We ran DFT (PBEsol) on Rh$_{2}$ZnIn in P4/mmm, No. 123 (+1% equibiaxial strain in (110)) and found that its D(E) averaged from about 0.2 eV below to about 0.2 eV above E$_{F}$ is 0.330 states/eV per atom, its avg. Fermi velocity v$_{F}$ is 5.982 10⁵ m/s, its strain-induced change in total energy is 2.989 meV atom⁻¹ and its average in-plane stress (σ$_{xx}$ + σ$_{yy}$)/2 (tensile > 0) is 3.184 GPa.
When PtCo2Si2 in P4/mbm is calculated with r2SCAN+rVV10, the D(E) averaged from about 0.2 eV below to about 0.2 eV above E$_{F}$ is 0.561 states/eV per atom.
When LiCaRuGa3 in R3m (+1.5% biaxial strain in the (0001) plane, other dimensions held) is calculated with r2SCAN+SOC, the D(E) averaged from about 0.2 eV below to about 0.2 eV above E$_{F}$ is 0.596 states/eV per atom, the strain-induced change in total energy is 4.290 meV atom⁻¹ and the average in-plane stress (σ$_{xx}$ + σ$_{yy}$)/2 (tensile > 0) is 2.513 GPa.
We ran DFT (r2SCAN) on orthorhombic CoSe2 in Pnnm and found that its D(E) averaged from about 0.2 eV below to about 0.2 eV above E$_{F}$ is 0.876 states/eV per atom.
We ran DFT (r2SCAN) on HfMo$_{3}$N$_{4}$ in Pm-3m, No. 221 (in the unit cell of HfTi$_{3}$N$_{4}$) and found that its D(E) averaged from about 0.2 eV below to about 0.2 eV above E$_{F}$ is 0.697 states/eV per atom.
We ran hybrid DFT (HSE06) on TaMo$_{2}$Si$_{6}$ in C222, No. 21 and found that its D(E) averaged from about 0.2 eV below to about 0.2 eV above E$_{F}$ is 0.228 states/eV per atom.
When HfAuCu$_{4}$ in F-43m, No. 216 (P = 8 GPa) is calculated with WC, the D(E) averaged from about 0.2 eV below to about 0.2 eV above E$_{F}$ is 0.523 states/eV per atom.
We ran DFT (r2SCAN) on Ta$_{4}$Nb$_{4}$MnFe in Cmmm, No. 65 (uniaxial strain ∥ [010]: +2.4%) and found that its D(E) averaged from about 0.2 eV below to about 0.2 eV above E$_{F}$ is 0.683 states/eV per atom and its stress along the uniaxial loading direction (positive for tension) is 5.138 GPa.
When HfTiSb in P4/nmm, No. 129 is calculated with HSE12s, the D(E) averaged from about 0.2 eV below to about 0.2 eV above E$_{F}$ is 0.447 states/eV per atom.
We ran DFT (r2SCAN) on Hf3TiIn in Imm2 (+2% uniaxial strain along [100]) and found that its D(E) averaged from about 0.2 eV below to about 0.2 eV above E$_{F}$ is 0.914 states/eV per atom, its strain-induced change in total energy is 1.521 meV atom⁻¹ and its stress along the uniaxial loading direction (positive for tension) is 1.259 GPa.
When TiAg2 in P4/nmm is calculated with DFT (r2SCAN), the D(E) averaged from about 0.2 eV below to about 0.2 eV above E$_{F}$ is 0.515 states/eV per atom, the intraband plasma frequency ω$_{p}$ (isotropic average) is 4.900 eV, the in-plane Drude plasma frequency is 4.885 eV, the intraband plasma frequency ω$_{p}$ (E ∥ c) is 4.928 eV, the ρ$_{0λ}$ averaged over transport directions is 12.62 10⁻¹⁶ Ω m² and the bulk resistivity × MFP, basal plane is 14.42 10⁻¹⁶ Ω m².
We ran DFT (LDA) on TaMo$_{4}$ in I4/m, No. 87 and found that its D(E) averaged from about 0.2 eV below to about 0.2 eV above E$_{F}$ is 0.496 states/eV per atom.
When ZrNbAl$_{4}$ in F-43m, No. 216 (+1% equibiaxial strain in (001)) is calculated with DFT (LDA), the D(E) averaged from about 0.2 eV below to about 0.2 eV above E$_{F}$ is 0.397 states/eV per atom.
We ran WC on NbW$_{2}$Mo in Fm-3m, No. 225 and found that its D(E) averaged from about 0.2 eV below to about 0.2 eV above E$_{F}$ is 0.444 states/eV per atom and its avg. Fermi velocity v$_{F}$ is 7.783 10⁵ m/s.
When TaNbAu$_{3}$ in Cmcm, No. 63 is calculated with hybrid DFT (HSE06), the D(E) averaged from about 0.2 eV below to about 0.2 eV above E$_{F}$ is 0.492 states/eV per atom.
We ran DFT (PBEsol) on ordered IrGa$_{0.5}$Al$_{0.5}$ in P4/mmm, No. 123 (in the unit cell of Co$_{2}$GaAl) and found that its D(E) averaged from about 0.2 eV below to about 0.2 eV above E$_{F}$ is 0.243 states/eV per atom and its avg. Fermi velocity v$_{F}$ is 4.032 10⁵ m/s.
We ran DFT (PBEsol) on TiNbPt6 in P4/mmm (on the lattice of TiNbRu6) and found that its D(E) averaged from about 0.2 eV below to about 0.2 eV above E$_{F}$ is 0.998 states/eV per atom.
We ran DFT (LDA) on Sc$_{3}$Ni$_{2}$Hg in P4/mmm, No. 123 and found that its D(E) averaged from about 0.2 eV below to about 0.2 eV above E$_{F}$ is 0.698 states/eV per atom.
When Hf$_{2}$InC (hafnium indium carbide) in R3m, No. 160 is calculated with DFT (PBEsol), the D(E) averaged from about 0.2 eV below to about 0.2 eV above E$_{F}$ is 0.246 states/eV per atom, the avg. Fermi velocity v$_{F}$ is 6.191 10⁵ m/s, the intraband plasma frequency ω$_{p}$ (isotropic average) is 3.910 eV, the in-plane Drude plasma frequency is 4.672 eV, the intraband plasma frequency ω$_{p}$ (E ∥ c) is 1.488 eV and the ρ$_{0λ}$ averaged over transport directions is 22.14 10⁻¹⁶ Ω m².
We ran MS1 on HfRuCoP$_{2}$ in I-4m2, No. 119 and found that its D(E) averaged from about 0.2 eV below to about 0.2 eV above E$_{F}$ is 0.362 states/eV per atom.
We ran r2SCAN+D3(BJ) on GeSnS$_{3}$Te in P3m1, No. 156 (-1.5% equibiaxial strain in (0001)) and found that its D(E) averaged from about 0.2 eV below to about 0.2 eV above E$_{F}$ is 0.316 states/eV per atom and its average in-plane stress (σ$_{xx}$ + σ$_{yy}$)/2 (tensile > 0) is -2.208 GPa.
When TaCu$_{2}$ in P6/mmm, No. 191 is calculated with rSCAN, the D(E) averaged from about 0.2 eV below to about 0.2 eV above E$_{F}$ is 0.316 states/eV per atom and the avg. Fermi velocity v$_{F}$ is 5.439 10⁵ m/s.
We ran DFT (r2SCAN) on CrB-type YGe (+0.8% equibiaxial strain in (001)) and found that its D(E) averaged from about 0.2 eV below to about 0.2 eV above E$_{F}$ is 0.448 states/eV per atom, its avg. Fermi velocity v$_{F}$ is 5.040 10⁵ m/s, its strain-induced change in total energy is 1.641 meV atom⁻¹ and its average in-plane stress (σ$_{xx}$ + σ$_{yy}$)/2 (tensile > 0) is 1.417 GPa.
When InGa$_{3}$P$_{2}$Sb$_{2}$ in Pm, No. 6 (uniaxial strain ∥ [100]: -4.5%) is calculated with r2SCAN+SOC, the D(E) averaged from about 0.2 eV below to about 0.2 eV above E$_{F}$ is 0.040 states/eV per atom, the strain-induced change in total energy is 21.34 meV atom⁻¹ and the stress along the uniaxial loading direction (positive for tension) is -6.028 GPa.
We ran hybrid DFT (HSE06) on Heusler Rh$_{2}$CuSn in Fm-3m, No. 225 and found that its D(E) averaged from about 0.2 eV below to about 0.2 eV above E$_{F}$ is 0.261 states/eV per atom.
When RhAuAg$_{4}$ in Pmmm, No. 47 is calculated with hybrid DFT (HSE06), the D(E) averaged from about 0.2 eV below to about 0.2 eV above E$_{F}$ is 0.260 states/eV per atom, the spin polarization ratio near the Fermi energy is -15.79 %, the Hill shear modulus is 32.91 GPa, the Hill Young's modulus E$_{H}$ is 89.78 GPa, the largest local magnetic moment (spin contribution) is 1.056 μB and the Voigt-Reuss-Hill Poisson ratio ν$_{VRH}$ is 0.364.
When HfNi$_{2}$Si$_{2}$ in I4/mmm, No. 139 is calculated with revTPSS, the D(E) averaged from about 0.2 eV below to about 0.2 eV above E$_{F}$ is 0.526 states/eV per atom.
When V$_{3}$Mn in Cmmm, No. 65 is calculated with DFT (LDA), the D(E) averaged from about 0.2 eV below to about 0.2 eV above E$_{F}$ is 0.969 states/eV per atom and the avg. Fermi velocity v$_{F}$ is 3.716 10⁵ m/s.
When TaAgGe$_{2}$ in P4/nmm, No. 129 is calculated with WC, the D(E) averaged from about 0.2 eV below to about 0.2 eV above E$_{F}$ is 0.328 states/eV per atom.
We ran r2SCAN+rVV10 on ZrTaSe$_{2}$Te$_{2}$ in P3m1, No. 156 and found that its D(E) averaged from about 0.2 eV below to about 0.2 eV above E$_{F}$ is 0.502 states/eV per atom.
When ScAgCuIn in F-43m, No. 216 (-1% equibiaxial strain in (001)) is calculated with HISS, the D(E) averaged from about 0.2 eV below to about 0.2 eV above E$_{F}$ is 0.280 states/eV per atom, the avg. Fermi velocity v$_{F}$ is 7.600 10⁵ m/s, the strain-induced change in total energy is 0.813 meV atom⁻¹ and the average in-plane stress (σ$_{xx}$ + σ$_{yy}$)/2 (tensile > 0) is -0.748 GPa.
When ZnV$_{2}$Ga$_{4}$ in I4/mmm, No. 139 is calculated with r2SCAN+rVV10, the D(E) averaged from about 0.2 eV below to about 0.2 eV above E$_{F}$ is 0.425 states/eV per atom.